Calculated properties

| Crystal | Symmetry | Method | L* | Colour parameter a* | b* value | CIELAB chroma C* |
|---|---|---|---|---|---|---|
| tetragonal YMg4Cu2 | P42/mnm | DFT-r2SCAN | 86 | 3 | 4 | 5 |